Calculated properties

Calculations on a Ga atom (bonded to 5 O; 3.73 Å from the defect) at an O vacancy (charge +2; the missing O was bonded to 3 In and 1 Zn; nearest metals In at 2.1 Å, Zn at 2.2 Å, In at 2.4 Å, In at 2.9 Å and Ga at 3.0 Å) in amorphous InGaZnO4 with HSE06 on r2SCAN geometries (remark: such values missed their lab check; a learned potential made the glass; the sign means little, as η is near 1) yield a ⁷¹Ga quadrupole coupling constant (C_Q) of -23.1 MHz.

Calculations on a Ga atom (bonded to 5 O at 1.84 to 2.04 Å) in amorphous oxide of Ga and Zn in the atomic ratio 5:1 (defect-free, quenched sample 2) with LAK on r2SCAN geometries (remark: such values missed their lab check; a learned potential made the glass; the sign means little, as η is near 1) yield a ⁷¹Ga quadrupole coupling constant (C_Q) of -8.5 MHz.

Calculations on a Ga atom (bonded to 4 O; 3.37 Å from the defect) at an O vacancy holding one H (charge -1; as H on metal; the missing O was bonded to 1 In, 1 Ga and 2 Zn; nearest metals Ga at 1.5 Å, Zn at 1.9 Å, Zn at 2.6 Å, In at 2.7 Å and Ga at 3.6 Å) in amorphous In-Ga-Zn-O (In:Ga:Zn = 1:3:2) with HSE06 on r2SCAN geometries (remark: such values missed their lab check; a learned potential made the glass; it may ionize in a larger cell; metals trap two of the electrons, and in HSE06 such forms are almost never as stable as charge +1) yield a ⁷¹Ga quadrupole coupling constant (C_Q) of 20.1 MHz.

Calculations on a Ga atom (bonded to 5 O at 1.89 to 2.01 Å) in amorphous Ga2O3 (defect-free, quenched sample 1) with DFT-r2SCAN (remark: such values missed their lab check; a learned potential made the glass) yield a ⁷¹Ga quadrupole coupling constant (C_Q) of 11.8 MHz and a η<sub>Q</sub> of 0.29.

With LAK on r2SCAN geometries, we obtain for a Ga atom (bonded to 5 O; to 4 O without the defect; 2.95 Å from the defect) at interstitial H (charge -1; as a hydroxyl; nearest metals In at 2.5 Å, In at 2.6 Å, In at 2.6 Å, Ga at 2.9 Å and In at 3.0 Å) in amorphous In-Ga-Zn-O (In:Ga:Zn = 1:2:1) (remark: such values missed their lab check; a learned potential made the glass; it may ionize in a larger cell; metals trap two of the electrons, and in HSE06 such forms are almost never as stable as charge +1; includes a lasting rearrangement of the glass) a ⁷¹Ga quadrupole coupling constant (C_Q) of 25.0 MHz.

Calculations on a Ga atom (neighbours O at 1.87, 1.89 and 1.90 Å; H at 1.55 Å; nearest metal In at 3.02 Å; 1.55 Å from the defect) at interstitial H (charge -1; as H on metal; nearest metals Ga at 1.5 Å, In at 3.0 Å, In at 3.0 Å, Ga at 3.1 Å and Ga at 3.2 Å) in amorphous oxide of In and Ga in the atomic ratio 1:2 with LAK on r2SCAN geometries (remark: such values missed their lab check; a learned potential made the glass; usually not the lowest form at this charge; the sign means little, as η is near 1) yield a ⁷¹Ga quadrupole coupling constant (C_Q) of 24.9 MHz and a η<sub>Q</sub> of 0.93.

With HSE06 on r2SCAN geometries, we obtain for a Ga atom (bonded to 5 O; to 4 O without the defect; 3.63 Å from the defect) at an O vacancy holding one H (charge -1; as H on metal; the missing O was bonded to 2 In and 1 Ga; nearest metals Ga at 1.9 Å, In at 2.2 Å, In at 2.5 Å, In at 3.5 Å and In at 3.7 Å) in amorphous In-Ga-Zn-O (In:Ga:Zn = 3:1:1) (remark: such values missed their lab check; a learned potential made the glass; it may ionize in a larger cell; metals trap two of the electrons, and in HSE06 such forms are almost never as stable as charge +1) a ⁷¹Ga quadrupole coupling constant (C_Q) of -10.7 MHz.